Calculations on ZnSnO3 (Pnma) with PBE+D3 (remark: doubtful) yield a hole mass (harmonic mean over directions) of 1.027 m_e.